DFT results

We ran GGA-PBEsol on a MgZrPdCu(110) slab (F-43m) (9.1 Å thick film) and found that its E_vac − E_F is 3.7 eV.

When a LaGa3(100) slab (C2/m) (10.9 Å thick film) is calculated with PBEsol+D3(BJ), the E_vac − E_F is 3.8 eV.

We ran GGA-PBEsol on the (100) surface of FeB (iron monoboride) (Cmcm) (5.7 Å thick film) and found that its E_vac − E_F is 4.8 eV. Experimentally, FeB (Pnma) has a work function of 3.6 eV.

We ran GGA-PBEsol on the As(S) defect in a sheet of Re2SSeTe2 (1 out of 6) (remark: doubtful: the cell isn't fully relaxed) and found that its E_vac − E_F is 5.0 eV.

We ran mBEEF on a thin film exposing the (001) face of AuAg4 (roughly 10 Å in thickness, corresponding to a {100} face of the cubic parent) (remark: doubtful) and found that its E_vac − E_F is 4.2 eV.

When a thin film exposing the (100) face of Ba6CaMg (film thickness ca. 10 Å, Miller indices {110} referred to the underlying tetragonal lattice) is calculated with LDA, the E_vac − E_F is 2.6 eV.

We ran HSE on an ordered Zr0.5Ti0.5As(11-20) slab (P-3m1) (5.5 Å thick film) and found that its E_vac − E_F is 4.1 eV.

When a thin film exposing the (001) face of ZrTiSn (around 8 Å in thickness, indices relative to the ordered structure's axes, outermost Sn exchanged for Pb) is calculated with MS-B86bl, the E_vac − E_F is 3.2 eV.

When a Ni2CuAl4(010) slab (Amm2) (6.9 Å thick film) is calculated with HSE, the E_vac − E_F is 4.1 eV.

We ran N12 on the (101) surface of HfTi2Si2 (P4/mbm) (10.5 Å film) and found that its E_vac − E_F is 3.4 eV.

When a W2B3(010) slab (Imm2) (12.3 Å thick film) is calculated with r²SCAN, the E_vac − E_F is 5.0 eV.

We ran GGA-PBEsol on a Zr8CN2(001) slab (C2/m) (14.6 Å thick film) and found that its E_vac − E_F is 4.0 eV.

We ran r2SCAN+D3(BJ)-ATM on a V5W4Ru(110) slab (P4/mmm) (8.6 Å thick film) and found that its E_vac − E_F is 4.8 eV.

When a Rh4Co(10-11) slab (R-3m) (9.2 Å thick film) is calculated with GGA-PBEsol, the E_vac − E_F is 4.9 eV.

We ran SCAN+rVV10 on the (101) surface of Ag4Cu3 (I4/mmm) (8.4 Å film) and found that its E_vac − E_F is 4.4 eV.

When a W4Mo3(11-20) slab (R3m) (11.1 Å thick film) is calculated with HSE, the E_vac − E_F is 4.7 eV.